DFT results

Q: What does PBE give for Co2Ni4Pd (No. 166) (+1.2% biaxial strain in the (0001) plane)?
A: The net moment is 0.9 μB per atom.

Q: What does HSE03 give for LaYCr2O6 (R3) (+2% uniaxial strain along [0001])?
A: The net moment is 0.0 μB per atom.

Task: estimate the PBEsol result for Fe6Ru (No. 12) (+3% uniaxial strain along [010]).
Answer: net moment 2.0 μB per atom

Task: estimate the PBEsol result for WMoCo2Al4 (Pmm2) (remark: not the ground state).
Answer: net moment 0.1 μB per atom

Task: estimate the PBEsol result for HfCo (Pm-3m) (on the lattice of TiCo).
Answer: net moment 0.0 μB per atom

Q: What does r²SCAN give for Co9Fe (No. 38) (-3% uniaxial strain along [010])?
A: The net moment is 1.8 μB per atom.

Task: estimate the r²SCAN result for FeO6RuSb2 (No. 146) (remark: doubtful: the cells may be in different spin or electronic states, so their differences needn't come from the stated change).
Answer: net moment 0.4 μB per atom

Task: estimate the PBE result for rutile MoO2 (P42/mnm).
Answer: net moment 0.7 μB per atom